YSc3InN5 (space group Imm2), (010) surface, 9.2 Å film by optB88-vdW -> E_vac − E_VBM 4.1 eV
MgGeN2 (space group R3m), (11-20) slab, t_film = 6.4 Å by r2SCAN+D3(BJ) -> E_vac − E_VBM 5.2 eV
Si2CGe (space group Pmn2_1), (100) slab, t_film = 9.9 Å by PBE+D3 -> E_vac − E_VBM 4.9 eV
zinc-blende SiGe, (110) slab, 3.9 Å film with H-terminated surfaces by HSE06@PBE -> E_vac − E_VBM 5.4 eV
alpha-GeTe, (11-20) slab, t_film = 10.5 Å by HSE06 -> E_vac − E_VBM 5.1 eV
Sc3InAlN5 (space group Imm2), (010) slab, t_film = 6.7 Å by PBEsol -> E_vac − E_VBM 4.0 eV
Ga2AlNP2 (space group P3m1), (11-20) slab, t_film = 3.6 Å by WC -> E_vac − E_VBM 5.7 eV
GeSb2Se4 (space group R3m), atomically thin sheet, 1-layer by r²SCAN (remark: doubtful) -> E_vac − E_VBM 5.8 eV